First-principles data

- Si0.5Ge0.5(100)-(2×1):H surface (one H per dimer atom), reaction Si-H* + BCl3 → Si-BCl2* + HCl (ligand exchange on a hydrogen-ended surface), 1.22 nm² slab cell: r2SCAN+rVV10 (remark: not checked against measurements; one random arrangement of the alloy) adsorption energy before reaction (negative if bound) -0.28 eV, energy change on going from the separated reactants to the separated products 0.56 eV, E_rxn with the gaseous product still adsorbed, relative to the separated reactants 0.38 eV, energy cost of desorbing the gaseous product from the surface 0.19 eV
- (2×1) Si(100) with one fluorine atom chemisorbed on each atom of the surface dimers, etch step (*Si)2(*SiF)SiF + HF(g) → (*Si)(*SiF)SiF2 + *SiH (HF breaking the Si-Si back bond; biaxially strained by -2%), periodic slab with a lateral area of 1.14 nm²: r2SCAN+rVV10 (remark: not checked against measurements) reactant adsorption energy (negative if bound) -0.42 eV, E_rxn (product minus isolated reactants) -0.76 eV
- amorphous SiO2 with a free OH density of 1.4 nm⁻², etch step (*O)2SiF2 + Cl2(g) → (*O)SiClF2 + *OCl (Cl2 breaking the Si-O back bond; once the site has reacted with 1 HF), Si site, starting coordination 2 F (1.58, 1.58 Å) + 2 O (1.59, 1.60 Å), rupture of the 1.59 Å bond, lateral cell area 1.45 nm²: HSE06-D3(BJ)//r2SCAN+rVV10 with a CCSD(T) cluster correction (remark: not checked against measurements; one patch of a glass that a learned potential made; one site of one small amorphous model; the surface is metastable, as it has a lower form) reactant adsorption energy (negative if bound) -0.39 eV, E_rxn (product minus isolated reactants) 1.30 eV
- CuCl2(001) slab, ligand transfer Cl* + H(Me2amd) → Me2amd* + HCl (Me2amd = N,N'-dimethylacetamidinate), which hands Me2amd to a top Cu atom (originally bonded to 4 Cl), lateral cell area of 1.67 nm²: RPBE//r2SCAN+rVV10 (remark: not checked against measurements; a lower magnetic state may exist; its electronic state is in doubt) adsorption energy before reaction (negative if bound) 0.01 eV, net reaction energy including product desorption, relative to the separated reactants, for the lowest-energy surface form found 1.69 eV
- Ge(110) surface covered with adsorbed chlorine, reaction SiH4(g) + Cl* → H* + SiH3Cl(g) (exchange with a surface group; the two bonds swap partners) at a surface Ge atom, 1.36 nm² slab cell: HSE06-D3(BJ)//r2SCAN+rVV10 (remark: not checked against measurements; includes the strain of a crowded layer) adsorption energy before reaction (negative if bound) -0.17 eV, energy change on going from the separated reactants to the separated products -0.57 eV, E_rxn with the gaseous product still adsorbed, relative to the separated reactants -0.90 eV, energy cost of desorbing the gaseous product from the surface 0.32 eV
- β-phase Si3N4(0001) with mixed surface termination, 6.0 NH2 plus 6.0 NH per nm², etch step (*N)2(*NH)Si(NH2) + COF2(g) → (*N)2(*NH)SiF + NH2(COF)(g) (COF2 replacing NH2), lateral cell area of 1.50 nm²: HSE06-D3(BJ)//r2SCAN+rVV10 (remark: not checked against measurements) adsorption energy before reaction (negative if bound) -0.51 eV, energy change of reaction, separated reactants to products after desorption -1.56 eV, energy change from the separated reactants to the products as adsorbed, desorption not included -2.26 eV, desorption energy of the gaseous reaction product 0.71 eV
- otherwise H-covered 4H-SiC(000-1) with bilayer steps, reaction N2(g) → N2* (addition to dangling bonds; one N atom bonds to each site) at an atom of a step's edge and a top atom bonded to it (bare Si and bare C), 2.62 nm² cell: HSE06-D3(BJ)//r2SCAN+rVV10 (remark: not checked against measurements) adsorption energy before reaction (negative if bound) -0.21 eV, energy change on going from the separated reactants to the product 0.83 eV
- a-HfO2 surface, no adsorbates, ligand transfer O* + SiF4 → O-SiF3* + F*, which hands F to a top Hf atom (originally bonded to 5 O), lateral cell area of 1.19 nm²: RPBE//r2SCAN+rVV10 (remark: not checked against measurements; a ligand has nearly transferred in the adsorbed state; one patch of a glass that a learned potential made) adsorption energy before reaction (negative if bound) -1.09 eV